Computed values

Crystal	Space group	System	observed	Functional	Remark	Result
Ba$_2$PoMnO$_6$	Fm$\bar{3}$m, No. 225	neutral Mn-on-Po antisite, periodic cell with 40 atoms	-	r²SCAN	not the ground state	average outward displacement of the defect's nearest neighbors -0.158 Å; maximum host-atom displacement Δr$_{max}$ 0.158 Å
Zn$_2$SiO$_4$ phase II	-	C replacing O, on 1 of 16 sublattice sites	undoped Zn2SiO4 (willemite, R-3): band gap 5.4 eV	TM	doubtful	computed widest gap in the density of states around E$_F$ 0.980 eV
Ti$_2$TaGe$_2$	P4/mbm, No. 127	-	-	HSE	-	B$_0$ 170 GPa
ordered Cd$_{0.8}$Zn$_{0.2}$S$_{0.2}$Te$_{0.8}$	R3m, No. 160	Se replacing Te (site 1 of 4), on 1 of 16 sublattice sites	-	DD-r²SCANH	-	computed widest gap in the density of states around E$_F$ 1.444 eV; computed energy gap between occupied and unoccupied states 1.444 eV
SrAg$_2$Te$_2$	P$\bar{3}$m1, No. 164	(10$\bar{1}$1) face, 14.2-Å-thick slab	-	GGA-PBEsol	-	surface formation energy 0.21 J m-2
Cd$_4$Zn$_2$S$_5$Se	P3m1, No. 156	Sb replacing Cd (site 1 of 4), on 1 of 12 sublattice sites	-	GGA-PBEsol	doubtful: the moment doesn't fit the electron count, so bands are partly filled on this k-mesh	M$_{tot}$ per cell 0.778 μB; maximum spin magnetic moment on a single atom 0.161 μB
SnS	Cmc21	sheet, 1 layer	SnS (Pnma): ionisation energy 4.71 eV (single crystal, 300 K, XPS)	HISS	-	ionisation energy 5.37 eV
Po$_2$Bi$_2$S	R$\bar{3}$m, No. 166	-	-	HSEsol	-	computed direct band gap 0.172 eV
awaruite (Ni$_3$Fe)	-	Ti replacing Fe, doped with 25% titanium	-	HSEsol	-	D(E) averaged from about 0.4 eV below to about 0.4 eV above E$_F$ 0.372 states/eV per atom; spin polarization near the Fermi level -19.62 %; M$_{tot}$ per cell 18.95 μB; maximum spin magnetic moment on a single atom 3.531 μB
MoAl$_3$Cu$_2$	Imm2, No. 44	-	-	PBEsol+DMFT	-	maximum long-time d-shell magnetic moment in the paramagnetic phase 0.180 μB; largest unscreened (instantaneous) d-shell local moment 1.734 μB; quasiparticle mass renormalization 1.109
Y$_4$Zr$_4$BiSb$_3$	Amm2, No. 38	-	-	r²SCAN	-	avg. distance from Bi to its 9 NNs 3.133 Å
SrRu$_2$IrGa$_4$	R$\bar{3}$m, No. 166	neutral Ru-on-Sr antisite, periodic cell with 32 atoms	-	HSEsol	-	D(E) averaged from about 0.4 eV below to about 0.4 eV above E$_F$ 0.429 states/eV per atom